DFT results

trigonal SnS2 in P-3m1, cleavage fracture on (0001) planes, 1T polytype, cleaved between atomic planes 3.03 Å apart, S-terminated on both sides
functional: r2SCAN+rVV10
cleavage stress σ at an opening of 0.15 Å (unrelaxed): 0.61 GPa
cleavage stress σ at an opening of 0.3 Å (unrelaxed): 0.98 GPa
cleavage stress σ at an opening of 0.45 Å (unrelaxed): 1.17 GPa
cleavage stress σ at an opening of 0.6 Å (unrelaxed): 1.26 GPa
cleavage stress σ at an opening of 0.74 Å (unrelaxed): 1.29 GPa
cleavage stress σ at an opening of 0.8 Å (unrelaxed): 1.29 GPa